compound  space group  system  functional  remark  result
tantalum disilicide (TaSi2)  I4/mmm, No. 139  (100) face, 9.8 Å thick film  GGA-PBEsol  doubtful: it includes the strain energy of another functional's geometry  surface energy 2.7 J/m2
Lu3GaO6  R-3, No. 148  Cd substituting for Ga (site 2 of 2), 1/4 substitution  r²SCAN  -  calculated widest gap near the Fermi level 3.955 eV; calculated gap between filled and empty levels 0.000 eV
(110)-oriented ScGa surface  Pm-3m, No. 221  4.7 Å thick film  DFT-LDA  -  density of states within about 0.2 eV of the Fermi level 1.067 states/eV per atom
ordered CdSe0.5Te0.5  P3m1, No. 156  Bi substituting for Te, 1/9 substitution  PBE+D3(BJ)  doubtful  net spin moment of the cell 0.000 μB; largest spin moment on one atom 0.000 μB